DFT results

DFT-HSE06 run on Nb2CoCu [I4/mmm], -3% uniaxial strain along [110] finished: N(E) within ~0.2 eV of E_F = 0.670 states/eV per atom, strain energy per atom = 11.95 meV atom⁻¹, σ (uniaxial, tension positive) = -9.197 GPa
vdW-DF-cx run on Ag2Pd5Sb [I4/mmm] finished: N(E) within ~0.2 eV of E_F = 0.449 states/eV per atom
DFT-PBEsol run on Ni2ZrGe [P63/mmc] finished: N(E) within ~0.2 eV of E_F = 0.703 states/eV per atom
DFT-r2SCAN run on PtV3B4 [Pmmm] finished: N(E) within ~0.2 eV of E_F = 0.750 states/eV per atom